Calculated properties

Crystal  Symmetry  System  Theory  Remark  Result
ordered ReTe$_{1.5}$S$_{0.5}$  -  sheet  PBEsol  -  density of states within about 0.2 eV of the Fermi level 0.232 states/eV per atom
VAlSe$_3$  R32, rhombohedral  -  PBEsol  -  density of states within about 0.2 eV of the Fermi level 0.547 states/eV per atom; spin polarisation near the Fermi level 98.12 %
LaTiO$_2$S  P4/mmm, tetragonal  -  PBEsol  -  density of states within about 0.2 eV of the Fermi level 0.390 states/eV per atom
TiPdGe  P-62m, hexagonal  uniaxial [11-20] strain of -3%, laterally clamped  vdW-DF-cx  -  density of states within about 0.2 eV of the Fermi level 0.476 states/eV per atom
Au$_4$InAg  R3, rhombohedral  -  PBE+D3(BJ)  -  density of states within about 0.2 eV of the Fermi level 0.292 states/eV per atom
WHfS$_3$Te  P3m1, trigonal  -  LDA  -  density of states within about 0.2 eV of the Fermi level 0.571 states/eV per atom
copper(II) bromide  -  sheet  PBEsol  doubtful  density of states within about 0.2 eV of the Fermi level 0.931 states/eV per atom
Y$_2$Zr$_3$Al$_3$  Amm2, orthorhombic  biaxially strained by -2% in the (010) plane  PBE  -  density of states within about 0.2 eV of the Fermi level 0.813 states/eV per atom; energy relative to the unstrained cell 3.432 meV/atom; mean in-plane stress, positive in tension -1.420 GPa
BaCaVO$_4$  I4mm, tetragonal  in the SrCaVO$_4$ lattice  PBE  -  density of states within about 0.2 eV of the Fermi level 0.318 states/eV per atom; spin polarisation near the Fermi level 83.73 %; largest spin moment on one atom 0.755 μB
In$_2$Ag$_3$Sn$_2$  C2/m, monoclinic  -  PBEsol  -  density of states within about 0.2 eV of the Fermi level 0.347 states/eV per atom
PbCaRu$_2$O$_6$  I-42m, tetragonal  uniaxial [100] strain of -3%, laterally clamped  PBE  -  density of states within about 0.2 eV of the Fermi level 0.548 states/eV per atom; spin polarisation near the Fermi level -37.71 %; largest spin moment on one atom 0.891 μB; energy relative to the unstrained cell 8.647 meV/atom; uniaxial stress, positive in tension -7.511 GPa
HgInO2  P4mm  on the lattice of AuInO2  PBE+D3  -  density of states within about 0.2 eV of the Fermi level 0.352 states/eV per atom
Fe$_4$PbSi$_3$  R3, rhombohedral  -  LDA  -  density of states within about 0.2 eV of the Fermi level 1.044 states/eV per atom; spin polarisation near the Fermi level -47.62 %; largest spin moment on one atom 1.268 μB
hcp lanthanum  P6$_3$/mmc, hexagonal  initially HCP  WC  -  density of states within about 0.2 eV of the Fermi level 1.850 states/eV per atom; mean Fermi velocity 3.552 10⁵ m/s
Ti$_2$IrPtSi$_4$  Pm, monoclinic  biaxially strained by -3% in the (100) plane  SCAN  -  density of states within about 0.2 eV of the Fermi level 0.376 states/eV per atom; energy relative to the unstrained cell 25.61 meV/atom; mean in-plane stress, positive in tension -9.910 GPa
TiMo$_3$N$_2$  Imm2, orthorhombic  -  AM05  -  density of states within about 0.2 eV of the Fermi level 0.386 states/eV per atom
TlAuSe  P4/mmm  at 15 GPa  r²SCAN  -  density of states within about 0.2 eV of the Fermi level 0.357 states/eV per atom
hcp Sc  P63/mmc  -  PBEsol+SOC  -  density of states within about 0.2 eV of the Fermi level 1.913 states/eV per atom; mean Fermi velocity 2.447 10⁵ m/s
TaMnP  P4/nmm, tetragonal  -  revTPSS  -  density of states within about 0.2 eV of the Fermi level 0.462 states/eV per atom; spin polarisation near the Fermi level -7.59 %; largest spin moment on one atom 1.764 μB
NbRhCoAg  Pmmm  -  WC  -  density of states within about 0.2 eV of the Fermi level 0.245 states/eV per atom; mean Fermi velocity 3.768 10⁵ m/s
AgNi  P4/mmm, tetragonal  uniaxial strain ε = -1.2% along [001]  PBEsol  -  density of states within about 0.2 eV of the Fermi level 1.418 states/eV per atom; mean Fermi velocity 2.590 10⁵ m/s; spin polarisation near the Fermi level -58.25 %; largest spin moment on one atom 0.299 μB; energy relative to the unstrained cell 0.441 meV/atom; uniaxial stress, positive in tension -0.784 GPa
HfTi$_2$NbN$_4$  P2/m, monoclinic  -  AM05  -  density of states within about 0.2 eV of the Fermi level 0.407 states/eV per atom
VZn$_3$  Pm-3m, cubic  -  r²SCAN  -  density of states within about 0.2 eV of the Fermi level 0.456 states/eV per atom; mean Fermi velocity 3.897 10⁵ m/s
GeCuPF  P4/mmm, tetragonal  -  PBE  -  density of states within about 0.2 eV of the Fermi level 0.171 states/eV per atom; mean Fermi velocity 10.77 10⁵ m/s